DFT results

crystal	case	method	remark	result
SiH3(NMe2) adsorbed on fluorinated hexagonal La2O3(0001), with 15.0 F per nm²	coverage 0.83 per nm², intact	rev-vdW-DF2//r²SCAN+rVV10	not checked against measurements; one of several forms of this termination; the surface is metastable, as it has a lower form	adsorption energy, defined as E(adsorbate/surface) − E(surface) − E(free adsorbate) -0.88 eV
AlH3(N(CH3)3) adsorbed on Al-terminated Al3Ti(110) precovered with 3.6 N(CH3)2 per nm²	supercell area of 1.4 nm²	r²SCAN+rVV10//rev-vdW-DF2	the same calculation in rev-vdW-DF2 missed its lab check on clean surfaces; an adsorbed state may be short-lived; it may split as it lands	energy of adsorption (negative = exothermic) -0.53 eV
Si$_2$H$_6$ adsorbed on Co/Si-terminated CoSi(100) precovered with 1.9 (EtCp) per nm²	supercell area of 1.56 nm²	r²SCAN+rVV10//rev-vdW-DF2	the same calculation in rev-vdW-DF2 missed its lab check on clean surfaces; it may split as it lands; the slab's lower magnetic state isn't used	energy of adsorption (negative = exothermic) -2.64 eV
SiH$_3$CH$_3$/CoSi$_2$(111) (Si-terminated) with 3.4 EtCp/nm² preadsorbed	supercell area of 1.49 nm²	rev-vdW-DF2	this method missed its lab check on clean surfaces; the layer has a lower arrangement that the search missed	energy of adsorption (negative = exothermic) -0.32 eV
NH$_3$ on the Si-terminated (10$\bar{1}$2) surface of TaSi$_2$ precovered with 7.9 N/nm²	supercell area of 1.53 nm²	optB88-vdW//rev-vdW-DF2	the same calculation in rev-vdW-DF2 missed its lab check on clean surfaces; the surface itself rearranges; the search may have missed a lower arrangement of the layer; may include a further rebuilding of the surface	energy of adsorption (negative = exothermic) -1.48 eV; weakening of adsorption relative to the clean surface (positive if weaker) -0.60 eV
Ru(acac)2(CO)2 adsorbed on Al-terminated RuAl(100) precovered with 1.9 acac per nm²	1.61 nm² cell, acac: acetylacetonate	RPBE//rev-vdW-DF2	the same calculation in rev-vdW-DF2 missed its lab check on clean surfaces; an adsorbed state may be short-lived	energy of adsorption (negative = exothermic) -0.25 eV
BH$_3$ adsorbed on Cl-precovered Mo(321) with 7.2 Cl atoms per nm²	supercell area of 1.11 nm²	RPBE//rev-vdW-DF2	the same calculation in rev-vdW-DF2 missed its lab check on clean surfaces; the layer rearranges into a higher form than its reference, and a lower one may exist	energy of adsorption (negative = exothermic) -1.50 eV; weakening of adsorption relative to the clean surface (positive if weaker) 0.79 eV
SiH$_2$I$_2$/C54-TiSi$_2$(111) (Si termination, N(CH$_3$)$_2$ precoverage 3.7 nm⁻²)	supercell area of 1.36 nm²	rev-vdW-DF2	this method missed its lab check on clean surfaces; it may split as it lands	energy of adsorption (negative = exothermic) -0.44 eV
octafluorocyclobutane adsorbed on bare Pd(111)	coverage 0.95 per nm², intact	vdW-DF2	the same calculation in r2SCAN+rVV10 missed its lab check	adsorption energy, defined as E(adsorbate/surface) − E(surface) − E(free adsorbate) -0.34 eV
Hf(NMe2)4 adsorbed on bare amorphous HfO2	coverage 0.84 per nm², intact	r²SCAN+rVV10	not checked against measurements; one small patch, and a learned potential made the glass	adsorption energy, defined as E(adsorbate/surface) − E(surface) − E(free adsorbate) -3.87 eV
ZnEt2 adsorbed on bare zinc-blende ZnS(110)	coverage 0.82 per nm², intact	ωB97M-V//r²SCAN+rVV10	the same calculation in r2SCAN+rVV10 missed its lab check	adsorption energy, defined as E(adsorbate/surface) − E(surface) − E(free adsorbate) -1.06 eV
ZrCl$_4$ adsorbed on amorphous Si$_3$N$_4$ with 4.3 F and 4.3 NH per nm²	0.86 intact molecules per nm²	r²SCAN+rVV10	not checked against measurements; one small patch, and a learned potential made the glass; the surface is metastable, as it has a lower form	adsorption energy, defined as E(adsorbate/surface) − E(surface) − E(free adsorbate) -0.97 eV
CH3COOH/NiO(100) (clean surface)	0.73 intact molecules per nm²	HSE06-D3//r²SCAN+rVV10	not checked against measurements; no Hubbard U; at best metastable, as a reacted form is lower in r2SCAN+rVV10	adsorption energy, defined as E(adsorbate/surface) − E(surface) − E(free adsorbate) -1.17 eV
atomic Cl adsorbed on Al/Cu-terminated η2-CuAl(001) (axes b < c < a)	-	RPBE//rev-vdW-DF2	the same calculation in rev-vdW-DF2 missed its lab check	energy of adsorption (negative = exothermic) -3.71 eV; formation energy relative to HCl(g) and H$_2$(g) -1.51 eV
Ru(hfac)2(CO)2 adsorbed on Ru(0001) precovered with 23.9 B per nm²	1.59 nm² cell, hfac: hexafluoroacetylacetonate	rev-vdW-DF2	this method missed its lab check on clean surfaces; the search may have missed a lower arrangement of the layer	energy of adsorption (negative = exothermic) -1.19 eV
Si$_3$H$_8$ adsorbed on the Si-terminated NbSi$_2$(10$\bar{1}$2) surface precovered with 13.7 Si atoms/nm²	supercell area of 1.53 nm²	rev-vdW-DF2	this method missed its lab check on clean surfaces; the layer has a lower arrangement that the search missed	energy of adsorption (negative = exothermic) -0.60 eV
WO$_2$ on Si-terminated tetragonal WSi$_2$(112) with 16.9 preadsorbed Si atoms/nm²	supercell area of 1.24 nm²	rev-vdW-DF2	this method missed its lab check on clean surfaces; the surface itself rearranges; an adsorbed state may be short-lived; the layer has a lower arrangement that the search missed	energy of adsorption (negative = exothermic) -4.96 eV
RhCl(PF3)2 on the (211) surface of rhodium precovered with 5.6 aluminum atoms per nm²	1.78 nm² cell	optB88-vdW//rev-vdW-DF2	the same calculation in rev-vdW-DF2 missed its lab check on clean surfaces; an adsorbed state may be short-lived; it may split as it lands	energy of adsorption (negative = exothermic) -3.91 eV
MoOCl$_4$ on the Si-terminated (110) surface of Mo$_3$Si precovered with 14.8 H/nm²	supercell area of 1.35 nm²	rev-vdW-DF2	this method missed its lab check on clean surfaces; the layer rearranges into a higher form than its reference, and a lower one may exist; it may split as it lands	energy of adsorption (negative = exothermic) -2.96 eV; weakening of adsorption relative to the clean surface (positive if weaker) 0.52 eV
SiH$_4$ on Ir(111) + 2.5 Me-amd/nm² precoverage	1.61 nm² cell, Me-amd: N,N'-dimethylacetamidinate	r²SCAN+rVV10//rev-vdW-DF2	the same calculation in rev-vdW-DF2 missed its lab check on clean surfaces; a pose with a barely broken bond is lower; an adsorbed state may be short-lived; only a state on top of the layer, and a chemisorbed one may have been missed; it may split as it lands	energy of adsorption (negative = exothermic) -0.30 eV
Ta(NtBu)(NEt2)3 adsorbed on fluorinated bixbyite In2O3(111), with 3.4 bridging F per nm²	0.56 intact molecules per nm²	ωB97M-V//r²SCAN+rVV10	not checked against measurements; a bond of the surface opens	adsorption energy, defined as E(adsorbate/surface) − E(surface) − E(free adsorbate) -1.99 eV
Al(CH$_3$)Cl$_2$ surface species on a NiAl(100) slab with aluminum termination	-	r²SCAN+rVV10//rev-vdW-DF2	the same calculation in rev-vdW-DF2 missed its lab check	energy of adsorption (negative = exothermic) -2.75 eV; formation energy w.r.t. Al(s) + CH$_4$(g) + HCl(g) + H$_2$(g) -4.30 eV
H$_2$O$_2$ on GaN(0001) terminated by a 3:1 mix of NH$_2$ and NH$_3$ on the top Ga atoms	0.95 intact molecules per nm²	ωB97M-V//r²SCAN+rVV10	not checked against measurements; the slab has an unscreened polarization field	adsorption energy, defined as E(adsorbate/surface) − E(surface) − E(free adsorbate) -0.43 eV
MeOH adsorbed on hydroxylated MgO(111), with 13.1 bridging OH per nm²	1.09 intact molecules per nm²	ωB97M-V//r²SCAN+rVV10	not checked against measurements	adsorption energy, defined as E(adsorbate/surface) − E(surface) − E(free adsorbate) -0.53 eV
Al(CH$_3$CH(CH$_2$)CH$_3$)Br$_2$ adsorbed on Al-terminated D0₂₃-ZrAl$_3$(110)	-	RPBE//rev-vdW-DF2	the same calculation in rev-vdW-DF2 missed its lab check	energy of adsorption (negative = exothermic) -0.98 eV; formation energy w.r.t. Al(s) + HBr(g) + CH$_4$(g) + H$_2$(g) 0.07 eV
AlH2(iPr-amd) adsorbed on Al-terminated Ni2Al3(10-11)	iPr-amd: N,N'-diisopropylacetamidinate	r²SCAN+rVV10//rev-vdW-DF2	the same calculation in rev-vdW-DF2 missed its lab check	energy of adsorption (negative = exothermic) -2.31 eV; formation energy w.r.t. Al(s) + CH$_4$(g) + NH$_3$(g) + H$_2$(g) 4.86 eV
nitrogen adatom on the bare monoclinic ZrO$_2$ (001) facet	adsorbate loading of 0.93 per nm²	r²SCAN+rVV10	not checked against measurements; distant slab atoms move, so it may depend on the cell's size; the surface is metastable, as it has a lower form; a bond of the surface opens	adsorption energy, defined as E(adsorbate/surface) − E(surface) − E(free adsorbate) -2.34 eV; adsorption energy referenced to half a gas-phase N$_2$ molecule 2.45 eV
atomic N adsorbed on α-quartz SiO2(0001) with 9.7 F per nm²	adsorbate loading of 0.70 per nm²	ωB97M-V//r²SCAN+rVV10	not checked against measurements; at best metastable, as a reacted form is lower in r2SCAN+rVV10	adsorption energy, defined as E(adsorbate/surface) − E(surface) − E(free adsorbate) -0.07 eV; adsorption energy referenced to half a gas-phase N$_2$ molecule 4.94 eV
CH$_3$* on Si-terminated RhSi(011) (MnP prototype, b < a < c) at a preadsorbed Rh coverage of 20.2 nm⁻²	supercell area of 1.58 nm²	r²SCAN+rVV10//rev-vdW-DF2	the same calculation in rev-vdW-DF2 missed its lab check on clean surfaces	energy of adsorption (negative = exothermic) -2.23 eV; weakening of adsorption relative to the clean surface (positive if weaker) 0.35 eV
ZrCl$_4$ on clean GaSb(110)	0.63 intact molecules per nm²	ωB97M-V//r²SCAN+rVV10	the same calculation in r2SCAN+rVV10 missed its lab check	adsorption energy, defined as E(adsorbate/surface) − E(surface) − E(free adsorbate) -1.19 eV
SiH$_3$(NiPr$_2$) on clean In$_{0.5}$Ga$_{0.5}$As(110)	0.69 intact molecules per nm²	ωB97M-V//r²SCAN+rVV10	the same calculation in r2SCAN+rVV10 missed its lab check; the alloy is an ordered stand-in	adsorption energy, defined as E(adsorbate/surface) − E(surface) − E(free adsorbate) -0.89 eV
Cl atom on Si-terminated PtSi(011) with axes b < a < c and an existing Cl coverage of 6.3 nm⁻²	supercell area of 1.58 nm²	RPBE//rev-vdW-DF2	the same calculation in rev-vdW-DF2 missed its lab check on clean surfaces; the layer rearranges into a higher form than its reference, and a lower one may exist	energy of adsorption (negative = exothermic) -1.77 eV; weakening of adsorption relative to the clean surface (positive if weaker) 1.72 eV